CaSO4 (I41/a) was studied in r2SCAN meta-GGA, where its density equals 3.31 g/cm³ and its cohesive energy equals 5.07 eV/atom. When CaSO4 (Cmcm) is measured, the cohesive energy is 2887.8 kJ/mol (298 K, standard enthalpy of atomisation). When CaSO4 (anhydrite, Cmcm) is measured, the density is 3 g/cm³ (from specific gravity).
Within r2SCAN meta-GGA, Zr3Co8Zn (R3m) is found to have a net moment of 0.77 μB per atom.
arsenopyrite FeAsS was studied in PBEsol+DMFT at 600 K with a fixed double counting, where its magnetic ions' share of the states at the poorer edge of the gap by DMFT, taken as 0 if there is no gap or a wide band sets it equals 0.00 %.
Within the RPA on the volume (on r2SCAN's orbitals), Bi₄Th₃Sr (Cmmm) is found to have a volume by the RPA of 33.98 Å³ per atom.
Within r2SCAN+rVV10, Li₃P₁₁ (R3) is found to have a bulk modulus of 17 GPa.
Within r2SCAN meta-GGA, SnAu₂MgS₄(001) surface (P4̄2m) (remark: perhaps lowered by a distortion) is found to have a surface energy of 0.16 J/m².
Within r2SCAN meta-GGA, ThCr2Si2-type Co₂LaSi₂ (I4/mmm) is found to have a density of 6.40 g/cm³, an energy above competing phases of -67 meV/atom, a cohesive energy of 5.20 eV/atom and a states at Fermi level of 0.58 per eV per atom.
Within r2SCAN meta-GGA, Ni15Cu4Ga (P4/mmm) is found to have a density of 9.28 g/cm³, an energy above competing phases of 47 meV/atom, a cohesive energy of 4.42 eV/atom and a states at Fermi level of 0.76 per eV per atom.